DFT results

α-cristobalite SiO2(101) with 4.9 single silanols per nm², reaction O-WCl4* + AlHMe2 → O-WHCl3* + AlMe2Cl (ligand swap with a co-reactant; following O-H* + WCl5 → O-WCl4* + HCl; the grafted W is bonded to one O and one OH of the surface), 1.63 nm² cell | r2SCAN+rVV10 | d(W–H) at the TS (bond formed) 1.74 angstrom | d(Al–Cl) at the TS (bond formed) 2.91 angstrom | d(H–Al) at the TS (bond cleaved) 2.00 angstrom | d(W–Cl) at the TS (bond cleaved) 2.35 angstrom | lower bound on the imaginary frequency of the transition state 77 cm^-1